Calculated properties

Cd12GdLa3 [P-6m2, No. 187] was studied in hybrid DFT (HSE06) (remark: doubtful: it includes the strain energy of another functional's geometry), where its mixing enthalpy with respect to P63/mmc GdCd3 and P63/mmc LaCd3 equals 4.535 meV atom⁻¹.